Simulation summary

PET-OMat-S (machine-learned potential) run on Zn6SeS2Te3 in P31m, +0.8% biaxial strain in the (0001) plane finished: strain energy = 1.089 meV/atom, average of the two in-plane principal stresses (tension taken as positive) = 0.845 GPa